First-principles data

formula  symmetry  system  functional  remark  result
hydroxylated (1̄11) face of monoclinic-phase HfO₂ with singly coordinated OH at 2.3 nm⁻² and bridging OH at 2.3 nm⁻²  -  band of the bend of OH bonded to two Hf (the highest in wavenumber of 4 such; 2 modes per cell) at the reacting site after the step (O)2HfCl2* + H2O → (O)2HfCl(OH)* + HCl (earlier: HfCl4 binds at O-H and loses Cl as HCl, then the grafted group loses Cl as HCl to another O-H), simulation cell of 1.3 nm²  r²SCAN+rVV10  such values missed their lab check in r2SCAN+rVV10; the product may have lower forms  harmonic wavenumber (intensity-weighted mean) 1076 cm-1; harmonic wavenumber with D in place of H 780 cm-1
AlN(101̄0) fully covered with Al–NH₂ and N–H groups (one adsorbate per top-layer Al or N)  -  band of the N-C stretch of CH2 bonded to C and N (mixed with the N-C stretch of CH3 bonded to N; 2 modes per cell) at the reacting site after the step N-H* + Hf(NEtMe)4 → N-Hf(NEtMe)3* + HNEtMe, simulation cell of 0.9 nm²  r²SCAN+rVV10  noisy force constants; the product may have lower forms  harmonic wavenumber (intensity-weighted mean) 1155 cm-1
surface-hydroxylated α-Al₂O₃(0001) with bridge-bonded OH at an areal density of 15.3 nm⁻²  -  band of the wag of CH2 bonded to C and Zn (mixed with the rock of CH3 bonded to C; one mode per cell) at the reacting site after the step O-SiMe3* + ZnEt2 → O-ZnEt* + SiMe3Et (earlier: SiMe3(NMe2) binds at O-H and loses NMe2 as HNMe2), simulation cell of 1.4 nm²  rev-vdW-DF2  such values missed their lab check in r2SCAN+rVV10; the product may have lower forms  harmonic wavenumber 1163 cm-1
α-cristobalite SiO2(101) with 4.9 single silanols per nm²  -  band of the O-H stretch of hydrogen-bonded OH bonded to Si (the lower in wavenumber of 2 such; one mode per cell) at the reacting site after the step Hf-O-H* + GaMe3 → Hf-O-GaMe2* + CH4 (earlier: HfCl4 binds at O-H and loses Cl as HCl, then H2O replaces the grafted group's Cl with OH, releasing HCl (three times)), 1.6 nm² cell  DFT (PBEsol)  such values missed their lab check in r2SCAN+rVV10; the product may have lower forms  harmonic wavenumber 2812 cm-1
W(110) with no preadsorbed species  -  band of the skeletal bend at CH bonded to two C and two W (mixed with the W-C stretch of CH bonded to two C and W; one mode per cell) at the reacting site after the step RuCp2 → Ru(C5H5)* + C5H5*, simulation cell of 1.1 nm²  rev-vdW-DF2  such values missed their lab check in r2SCAN+rVV10; the product may have lower forms  harmonic wavenumber 597 cm-1
amorphous InGaZnO₄ surface model (OH coverage = 6.9 nm⁻²)  -  band of the Al-O stretch of O bonded to Al, Ga and In (mixed with the Ga-O stretch of O bonded to Al, Ga and In; the higher in wavenumber of 2 such; one mode per cell) at the reacting site after the step O-H* + O-AlMe2* → (O)2AlMe* + CH4 (earlier: AlMe3 monomer binds at O-H and loses Me as CH4), simulation cell of 1.2 nm²  rev-vdW-DF2  such values missed their lab check in r2SCAN+rVV10; one small patch, and a learned potential made the glass; the product may have lower forms  harmonic wavenumber 747 cm-1
β-Si₃N₄(0001) with surface densities of 6.0 nm⁻² for NH₂ and 6.0 nm⁻² for NH  -  band of the twist of CH2 bonded to C and Ru (mixed with the rock of CH2 bonded to C and Ru; the lower in wavenumber of 2 such; one mode per cell) at the reacting site after the step Ru(dmbd)(CO)3 → Ru(dmbd)(CO)2* + CO (dmbd = 2,3-dimethylbutadiene), simulation cell of 1.5 nm²  r²SCAN+rVV10  such values missed their lab check in r2SCAN+rVV10; the product may have lower forms  harmonic wavenumber 777 cm-1
Si₀.₅Ge₀.₅(100), with OH on each dimer's Si and H on its Ge, on alternate sides of the row  -  band of the symmetric Si-C stretch of CH3 bonded to Si (mixed with the symmetric Si-O stretch of O bonded to two Si; the higher in wavenumber of 2 such; one mode per cell) at the reacting site after the step O-H* + SiMe3(NMe2) → O-SiMe3* + HNMe2, simulation cell of 1.2 nm²  DFT (PBEsol)  one random arrangement of the alloy; the product may have lower forms  harmonic wavenumber 643 cm-1
zinc-blende GaP  F-43m  Cd on Ga's site next to Si on Ga's site, charge 0, Cs symmetry, local vibrational mode: the 2nd highest of 3  HSE06 at r²SCAN's lattice  -  harmonic wavenumber (64-site cell, one k-point) 469 cm-1
otherwise hydrogen-terminated Si(110) surface  -  band of the antisymmetric deformation of GeH3 bonded to Ge (mixed with the antisymmetric deformation of GeH3 bonded to Si; 2 modes per cell) at the reacting site after the step Ge2H6(g) → GeH3* + GeH3* (at two bonded surface atoms (bare Si and bare Ge)), simulation cell of 1.3 nm²  DFT (PBEsol)  the product may have lower forms  harmonic wavenumber (intensity-weighted mean) 829 cm-1
Ru(0001) with no preadsorbed species  -  band of the rock of CH3 bonded to Si (mixed with the rock of CH3 bonded to Ru and Si; the higher in wavenumber of 2 such; one mode per cell) at the reacting site before the step SiMe3* → SiMe2* + Me* (earlier: SiMe3(NMe2) dissociates at its bond to NMe2), simulation cell of 1.0 nm²  rev-vdW-DF2  such values missed their lab check in r2SCAN+rVV10  harmonic wavenumber 801 cm-1
ZnS(110) (B3 structure) with a partially dissociated H₂S layer (1:1 with surface Zn, one-third present as SH + H)  -  band of the scissor of SH2 bonded to Zn (3 modes per cell) at the reacting site before the step S-H* + SiMe3(NMe2) → S-SiMe3* + HNMe2, simulation cell of 1.2 nm²  r²SCAN+rVV10  -  harmonic wavenumber (intensity-weighted mean) 1165 cm-1; harmonic wavenumber with D in place of H 835 cm-1
Mo(110) with no preadsorbed species  -  band of the antisymmetric C-H stretch of CH3 bonded to three Mo (one mode per cell) at the reacting site after the step AlMe2(OiPr) → AlMe(OiPr)* + Me*, simulation cell of 1.1 nm²  rev-vdW-DF2  such values missed their lab check in r2SCAN+rVV10; the product may have lower forms  harmonic wavenumber 2673 cm-1
clean germanium (100) surface with p(2×2) dimer buckling  -  band of the skeletal bend at Ge bonded to three Ge and N (one mode per cell) at the reacting site after the step Hf(NEtMe)4 → Hf(NEtMe)3* + NEtMe*, simulation cell of 1.3 nm²  r²SCAN+rVV10  the product may have lower forms  harmonic wavenumber 320 cm-1; harmonic wavenumber with D in place of H 288 cm-1
monoclinic ZrO2  P21/c  N on O's site next to Si on Zr's site, charge -1, at a 4-fold site of O, C1 symmetry, local vibrational mode: the 2nd highest of 3  HSE06 at r²SCAN's lattice  its lab check passed, but had no case like this; may lie within the host's longitudinal optical band  harmonic wavenumber 846 cm-1
bixbyite indium oxide  Ia3̄  (Oᵢ + Mo(In)) complex, charge 0, C1 symmetry, local vibrational mode: the 4th highest of 6, mostly of atoms other than the defect's O  r2SCAN meta-GGA  its lab check passed, but had no case like this; may lie within the host's longitudinal optical band  harmonic wavenumber 657 cm-1; harmonic wavenumber (¹⁸O in place of ¹⁶O at the defect's O) 654 cm-1; harmonic wavenumber (¹⁸O in place of ¹⁶O at an O 2.49 Å from the defect's O) 646 cm-1
4H-SiC  P63mc  B on Si's site next to P on Si's site, 4H polytype, charge 0, Cs symmetry, local vibrational mode: the 3rd highest of 3 found about its light atoms, in a phonon gap  r2SCAN meta-GGA  its lab check passed, but had no case like this; the defect has a further local mode, which wasn't calculated  harmonic wavenumber 678 cm-1; harmonic wavenumber (¹⁰B in place of ¹¹B at the defect's B) 685 cm-1
diamond (carbon)  -  (Cᵢ + As(C)) complex, charge -1, Cs symmetry, further mode above the host's phonon bands: the highest of 3 calculated, largest on a C with 4 C as neighbours  r2SCAN meta-GGA  the defect has a further local mode, which wasn't calculated  harmonic wavenumber 2372 cm-1
Ir(111) with no preadsorbed species  -  band of the antisymmetric N-C stretch of CH3 bonded to N (mixed with the rock of CH3 bonded to N; the lower in wavenumber of 2 such; one mode per cell) at the reacting site after the step SiMe3* → SiMe2* + Me* (earlier: SiMe3(NMe2) dissociates at its bond to NMe2), simulation cell of 1.0 nm²  rev-vdW-DF2  such values missed their lab check in r2SCAN+rVV10; the product may have lower forms  harmonic wavenumber 983 cm-1
gallium nitride  -  (B(Ga) + As(N)) complex, charge +4, C1 symmetry, local vibrational mode: the 2nd highest of 5 found about its light atoms  HSE06 at r²SCAN's lattice  further local modes may be missing  harmonic wavenumber 1009 cm-1